Simulation summary

tetragonal Bi3Ba6O2 in I4/mmm, #139, neutral O interstitial, vs. pure elements, 33 atoms/cell / DFT (r2SCAN) / formation energy -2.15 eV
Pt12AuSb3 in P4/mmm, neutral Pt vacancy (site 1 of 5), 32-atom cell, from the pure elements / OFR2 (remark: doubtful: it includes the strain energy of another functional's geometry) / formation energy 0.91 eV
TiNb2Ge6 in C222, neutral Ge vacancy (next to 5 Ge, 4 Nb and 1 Ti), 36-atom cell, from the pure elements / hybrid DFT (HSE06) (remark: doubtful: it includes the strain energy of another functional's geometry) / formation energy 2.20 eV
tetragonal Pd3Fe in I4/mmm, #139, neutral vacant Pd site (site 1 of 2), Fe-rich environment, 32 atoms per supercell / MACE-MPA-0 (machine-learned potential) / formation energy 1.05 eV
monoclinic Ti4La3CaO12 in Pm, #6, neutral vacant O site (site 6 of 8), vs. pure elements, 40 atoms/cell / MACE-MPA-0 (machine-learned potential) / formation energy 6.25 eV
InAl3AsSb3 in Amm2, neutral As-on-In antisite, 32-atom cell, from the pure elements / DFT (r2SCAN) / formation energy 1.83 eV
tetragonal Ga5Au3La2 in P-4m2, #115, neutral vacant Ga site (site 2 of 4), vs. pure elements, 30 atoms/cell / DFT (r2SCAN) / formation energy 0.81 eV
In2Ga4N5As in P3, neutral Ga interstitial, 36-atom cell, from the pure elements / DFT-PBEsol / formation energy 5.30 eV
orthorhombic Si6CGe5 in C222, #21, neutral Ge interstitial, vs. pure elements, 24 atoms/cell / DFT (LDA) (remark: doubtful: it includes the strain energy of another functional's geometry) / formation energy 2.40 eV
cubic SnPtHf6 in Pm-3, #200, neutral Hf antisite on the Pt site, vs. pure elements, 32 atoms/cell / DFT (r2SCAN) / formation energy 3.55 eV
trigonal SnMo2S6 in P3m1, #156, neutral vacant S site (site 4 of 6), vs. pure elements, 36 atoms/cell / r2SCAN+rVV10 / formation energy 3.74 eV
cubic W7Ti in Im-3m, #229, neutral vacant W site (next to 2 Ti and 6 W), W-rich environment, 32 atoms per supercell / MACE-MPA-0 (machine-learned potential) / formation energy 3.55 eV
tetragonal Zn4Ba4N in I4/mmm, #139, neutral Zn interstitial, vs. pure elements, 36 atoms/cell / hybrid DFT (HSE06) (remark: doubtful: it includes the strain energy of another functional's geometry) / formation energy 0.69 eV
tetragonal InPt3La2Ge4 in P-4m2, #115, neutral vacant Ge site (site 1 of 3), vs. pure elements, 30 atoms/cell / MACE-MPA-0 (machine-learned potential) / formation energy 1.56 eV
tetragonal IrRu2Hf3 in P4/mmm, #123, neutral vacant Ru site, vs. pure elements, 24 atoms/cell / hybrid DFT (HSE06) (remark: doubtful: it includes the strain energy of another functional's geometry) / formation energy 2.28 eV
monoclinic Al6GaAs6Sb in Cm, #8, neutral Al antisite on the As site (site 2 of 6), vs. pure elements, 42 atoms/cell / DFT (r2SCAN) / formation energy 4.02 eV
tetragonal Ag2Pd9Fe in P4/mmm, #123, neutral H interstitial, vs. pure elements, 24 atoms/cell / PET-OMat-S (machine-learned potential) / formation energy -0.23 eV
monoclinic GaIn7As7Sb in Cm, #8, neutral vacant As site (site 4 of 5), vs. pure elements, 32 atoms/cell / DFT-PBEsol / formation energy 2.35 eV
Y8GaGe3Te4 in R-3m, neutral Y vacancy (next to 3 Ge and 3 Te), 32-atom cell, from the pure elements / DFT (r2SCAN) / formation energy 5.02 eV
Al2S2Se in I41md, neutral Se vacancy, 40-atom cell, from the pure elements / DFT (r2SCAN) / formation energy 3.35 eV
hexagonal InZn3Ag3 in P6_3/m, #176, neutral vacant Ag site, vs. pure elements, 28 atoms/cell / DFT (r2SCAN) / formation energy 0.46 eV
rhombohedral Ni9W4 in R-3m, #166, neutral vacant Ni site (6-fold site), Ni-rich environment, 52 atoms per supercell / DFT-PBEsol / formation energy 1.58 eV
cubic Cs3TeO4F in P-43m, #215, neutral F interstitial, vs. pure elements, 36 atoms/cell / DFT (r2SCAN) / formation energy -1.50 eV
tetragonal GaZn3Ag12 in P4/mmm, #123, neutral vacant Ag site (site 1 of 5), vs. pure elements, 32 atoms/cell / DFT-PBEsol / formation energy 0.77 eV
trigonal Pb2MgS2Se in P3m1, #156, neutral vacant S site (next to 3 Mg and 3 Pb), vs. pure elements, 24 atoms/cell / DFT-PBEsol / formation energy 2.64 eV
TiSn3S4Se4 in Pm, neutral S interstitial, 24-atom cell, from the pure elements / HSE06+D3(BJ) (remark: doubtful: it includes the strain energy of another functional's geometry) / formation energy 0.28 eV
NaAlP2S6 in Fdd2, neutral Na interstitial, 40-atom cell, from the pure elements / TM (remark: doubtful: it includes the strain energy of another functional's geometry) / formation energy -0.26 eV
Sc3Si5 in P31m, neutral Si vacancy (3-fold site), 24-atom cell, Sc-rich / hybrid DFT (HSE06) (remark: doubtful: it includes the strain energy of another functional's geometry) / formation energy -0.28 eV
rhombohedral Zr6BI12 in R-3, #148, neutral B interstitial, vs. pure elements, 38 atoms/cell / BEEF-vdW (remark: doubtful: it includes the strain energy of another functional's geometry) / formation energy 1.26 eV
Ca2RhPt3 in R-3m, neutral O interstitial, 24-atom cell, from the pure elements / DFT (LDA) (remark: doubtful: it includes the strain energy of another functional's geometry) / formation energy -1.51 eV
La2ZnGe in Fm-3m, neutral Zn-on-La antisite, 32-atom cell, from the pure elements / PET-OMAD-S (machine-learned potential) / formation energy 1.05 eV
Rb2NaAlH6 in Fm-3m, neutral Na vacancy, 40-atom cell, from the pure elements / DFT (r2SCAN) / formation energy 2.84 eV